## amorphous SiO2 with 4.1 OH per nm², MoOCl4 adsorbed on a full inhibitor layer of bis(dimethylamino)dimethylsilane (bound by SiMe2(NMe2)2 + H* → SiC4H12N* + C2H7N; 2.1 per nm²), 1.45 nm² cell
HSE06-D3(BJ)//r2SCAN+rVV10 results
remark: not checked against measurements; one patch of a glass that a learned potential made; the adsorbed precursor is ionized, so this holds only at about one per cell; the slab has a lower form
molecular adsorption energy (negative if bound): -0.91 eV

## amorphous Al2O3 with 7.2 OH per nm², pentakis(dimethylamido)tantalum adsorbed, 1.11 nm² cell
r2SCAN+rVV10 results
remark: not checked against measurements; crowded by its periodic images; includes a rearrangement of the surface; one patch of a glass that a learned potential made; the slab has a lower form
molecular adsorption energy (negative if bound): -1.66 eV

## W(110) (clean surface), Si2Cl6 adsorbed, slab cell with a surface area of 1.13 nm²
r2SCAN+rVV10 results
remark: a lower, reacted state exists
molecular adsorption energy (negative if bound): -0.87 eV

## NH2/NH-terminated amorphous Si3N4 (4.3 NH2/nm², 4.3 NH/nm²), HfI4 adsorbed on a full inhibitor layer of acetylacetone (enol) (bound by Hacac + NH2* → C5H7O2* + NH3; 3.4 per nm²), less one molecule per cell,, slab cell with a surface area of 1.16 nm²
r2SCAN+rVV10 results
remark: not checked against measurements; one patch of a glass that a learned potential made; the slab has a lower form
molecular adsorption energy (negative if bound): -1.66 eV

## TiN(100) (clean surface), RuO4 adsorbed on a full inhibitor layer of butanethiol (bound by BuSH → C4H9S* + ½ H2; 5.6 per nm²), slab cell with a surface area of 1.78 nm²
rev-vdW-DF2//r2SCAN+rVV10 results
remark: not checked against measurements; the reference layer relaxed to a lower form
molecular adsorption energy (negative if bound): -0.47 eV

## bare Ru(0001), bis(cyclopentadienyl)cobalt adsorbed, 1.01 nm² cell
optB88-vdW//r2SCAN+rVV10 results
remark: not checked against measurements
molecular adsorption energy (negative if bound): -1.56 eV

## Mo(110) (clean surface), MoO2Cl2 adsorbed on a full inhibitor layer of (diethylamino)trimethylsilane (bound by SiMe3(NEt2) → C4H10N* + SiC3H9*; 1.3 per nm²), less one molecule per cell,, slab cell with a surface area of 1.54 nm²
r2SCAN+rVV10 results
remark: not checked against measurements
molecular adsorption energy (negative if bound): -4.85 eV

## amorphous HfO2 surface bearing 6.7 OH groups per nm², pyrrole adsorbed, slab cell with a surface area of 1.19 nm²
ωB97M-V//r2SCAN+rVV10 results
remark: not checked against measurements; one patch of a glass that a learned potential made
molecular adsorption energy (negative if bound): -0.97 eV

## monoclinic ZrO2(-111), hydroxylated (4.5 bridging OH per nm²), tricarbonyl(trimethylenemethane)ruthenium adsorbed on a full inhibitor layer of butylphosphonic acid (bound by BuPO3H2 + OH* → PC4H10O3* + H2O; 4.5 per nm²), slab cell with a surface area of 1.33 nm²
rev-vdW-DF2//r2SCAN+rVV10 results
remark: not checked against measurements; the reference layer relaxed to a lower form
molecular adsorption energy (negative if bound): -0.51 eV

## amorphous Ta2O5 surface bearing 4.7 OH groups per nm², MoCl5 adsorbed on a full inhibitor layer of butanethiol (bound by BuSH + OH* → C4H9S* + H2O; 3.1 per nm²), slab cell with a surface area of 1.27 nm²
rev-vdW-DF2//r2SCAN+rVV10 results
remark: not checked against measurements; one patch of a glass that a learned potential made; other bonds change too; the slab has a lower form
molecular adsorption energy (negative if bound): -1.25 eV

## Cu(111) (clean surface), AlCl3 adsorbed, slab cell with a surface area of 0.88 nm²
optB88-vdW//r2SCAN+rVV10 results
remark: not checked against measurements
molecular adsorption energy (negative if bound): -1.27 eV